Calculated properties

## Pd on Nb's site in amorphous NbN, mean over sites
PBEsol on r2SCAN geometries results
remark: not checked against measurements; a learned potential made the glass; sites were chosen for an easy hop of the host's atom
binding energy with an adjacent niobium vacancy, positive when binding is favorable: -0.27 eV